Compound, Space group, Case, Functional, Result
AsBiSe2Te, R3m, "2D sheet, 1 layer thick", DFT-LDA, harmonic mean of the directional hole effective masses 0.655 m0
3C-SiC, F-43m, "P substituting for C, 1 in 16", SevenNet-l3i5 (machine-learned potential), substitutional energy 1.10 eV